DFT results

crystal & symmetry & system & theory & remark & result \\
\hline
PdRh & #123 & -2.4% uniaxial strain along [110] & rVV10 & - & N(E) within ~0.2 eV of E_F 1.810 states/eV per atom; mean magnitude of the group velocity on the Fermi surface 3.460 10⁵ m/s \\
Hg₅MgS₃Se₃ & #156 & - & PET-MAD-S 1.6 (machine-learned potential) & - & Voigt–Reuss–Hill shear modulus 13.99 GPa; Young's modulus (Voigt–Reuss–Hill average) 38.42 GPa; single-crystal elastic constant C11 69.84 GPa; single-crystal elastic constant C12 44.20 GPa; single-crystal elastic constant C13 36.24 GPa; single-crystal elastic constant C33 79.55 GPa \\
TiGeO₄ & #65 & - & MACE-MPA-0 (machine-learned potential) & - & formation enthalpy -2.48 eV per atom \\
GaScYN₃ & #47 & - & PET-MAD-S 1.6+D3(BJ) (machine-learned potential) & - & volume per atom 11.8 Å3/atom \\
AlInPSb & #160 & -2.4% biaxial strain in the (0001) plane & PET-OMat-S (machine-learned potential) & - & strain-induced change in total energy 8.856 meV/atom; avg. in-plane stress (+ = tension) -2.131 GPa \\
Ga3Al3N5As & Cm & +1% biaxial strain in the (010) plane & LAK & - & calculated bandgap energy 0.00 eV \\
L12 Al₃Sc & - & - & DFT (r2SCAN) & doubtful & mean magnitude of the group velocity on the Fermi surface 8.159 10⁵ m/s \\
GeSiAs₂Cl₂ & #5 & +2.25% biaxial strain in the (001) plane, other dimensions held & HSE06@PBE & - & calculated lowest direct bandgap 1.861 eV \\
Cd₃AsP & #67 & - & DFT-PBE & - & formation enthalpy 0.10 eV per atom \\
Mn₂CdTe₃ & #156 & - & DFT-PBEsol & doubtful: it includes the strain energy of another functional's geometry & formation enthalpy -0.08 eV per atom \\
MoWN₂ & #164 & on the lattice of TaMoN2 & DFT-PBEsol & - & N(E) within ~0.2 eV of E_F 0.451 states/eV per atom \\
GaAlSe3 & Cm & - & DFT-PBE & - & calculated lowest direct bandgap 0.849 eV \\